Calculated properties

ZrO2 in the monoclinic P21/c structure, Si content 6.25% of cation sites, uncompensated oxygen-vacancy content 1.56% of oxygen sites, fully relaxed, single Zr30Si2O63 SQS; r²SCAN+rVV10; Born effective charge Z* of Si (average) 3.33 e; Born effective charge Z* of Zr (average) 5.29 e; Born effective charge Z* of O (average) -2.62 e
3.12 cat.% Si-doped tetragonal Hf0.5Zr0.5O2 (P42/nmc) with 3.12% uncompensated O vacancies per O site, fully relaxed, single Zr16Hf15SiO62 SQS; r²SCAN+rVV10; Born effective charge Z* of Si (average) 3.73 e; Born effective charge Z* of Hf (average) 5.39 e; Born effective charge Z* of Zr (average) 5.14 e; Born effective charge Z* of O (average) -2.69 e
Si-doped monoclinic ZrO2 (P21/c, 12.5% of cation sites) with the dopants successively filling adjacent cation planes perpendicular to the a axis of the polar phase, variable-cell relaxation to zero stress, Zr28Si4O64 supercell; r²SCAN+rVV10 (remark: the monoclinic phase is strongly distorted); Born effective charge Z* of Si (average) 4.12 e; Born effective charge Z* of Zr (average) 5.26 e; Born effective charge Z* of O (average) -2.56 e
polar o-ZrO2 with 6.25% of the cations replaced by Si, fully relaxed, single Zr30Si2O64 SQS; r²SCAN+rVV10; Born effective charge Z* of Si (average) 4.16 e; Born effective charge Z* of Zr (average) 5.34 e; Born effective charge Z* of O (average) -2.63 e
tetragonal (P42/nmc) Hf0.5Zr0.5O2 with Si on 6.25% of the cation sites, clamped to the polar phase's (111) plane at +1% biaxial strain, in its own lowest orientation, one quasi-random Hf15Zr15Si2O64 cell; r²SCAN+rVV10 (remark: the tetragonal cell is distorted, and is tetragonal only on average); Born effective charge Z* of Si (average) 3.80 e; Born effective charge Z* of Hf (average) 5.23 e; Born effective charge Z* of Zr (average) 5.33 e; Born effective charge Z* of O (average) -2.59 e
tetragonal P42/nmc ZrO2 with Si substituting 6.25% of the cations, epitaxially strained to the (111) plane of the polar phase at -1% biaxial strain, in its own lowest-energy orientation, single Zr30Si2O64 SQS; r²SCAN+rVV10 (remark: the tetragonal cell is distorted, and is tetragonal only on average); Born effective charge Z* of Si (average) 3.89 e; Born effective charge Z* of Zr (average) 5.39 e; Born effective charge Z* of O (average) -2.65 e
P21/c monoclinic phase of HfO2 with Si dopants occupying 6.25% of cation sites, epitaxially strained to the (001) plane of the polar phase at 0% biaxial strain, in its own lowest-energy orientation, single Hf30Si2O64 SQS; r²SCAN+rVV10; Born effective charge Z* of Si (average) 4.12 e; Born effective charge Z* of Hf (average) 5.13 e; Born effective charge Z* of O (average) -2.53 e
tetragonal P42/nmc Hf0.5Zr0.5O2 with Si substituting 12.5% of the cations, fully relaxed, single Hf14Zr14Si4O64 SQS; r²SCAN+rVV10 (remark: the tetragonal cell is distorted, and is tetragonal only on average; the cell is held, and may deform if free); Born effective charge Z* of Si (average) 3.87 e; Born effective charge Z* of Hf (average) 5.20 e; Born effective charge Z* of Zr (average) 5.32 e; Born effective charge Z* of O (average) -2.54 e
6.25 cat.% Si-doped tetragonal Hf0.5Zr0.5O2 (P42/nmc) with 1.56% uncompensated O vacancies per O site, fully relaxed, single Hf15Zr15Si2O63 SQS; r²SCAN+rVV10 (remark: the tetragonal cell is distorted, and is tetragonal only on average; the cell is held, and may deform if free); Born effective charge Z* of Si (average) 3.86 e; Born effective charge Z* of Hf (average) 5.30 e; Born effective charge Z* of Zr (average) 5.20 e; Born effective charge Z* of O (average) -2.62 e
polar orthorhombic (Pca21) HfO2 with Si on 3.12% of the cation sites and Sn on 3.12% of the cation sites, fully relaxed, single Hf30SiSnO64 SQS; r²SCAN+rVV10; Born effective charge Z* of Si (average) 4.36 e; Born effective charge Z* of Hf (average) 5.19 e; Born effective charge Z* of Sn (average) 4.52 e; Born effective charge Z* of O (average) -2.57 e
3.12 cat.% Si-doped tetragonal Hf0.5Zr0.5O2 (P42/nmc) with 1.56% uncompensated O vacancies per O site, fully relaxed, single Zr16Hf15SiO63 SQS; r²SCAN+rVV10; Born effective charge Z* of Si (average) 3.73 e; Born effective charge Z* of Hf (average) 5.34 e; Born effective charge Z* of Zr (average) 5.26 e; Born effective charge Z* of O (average) -2.67 e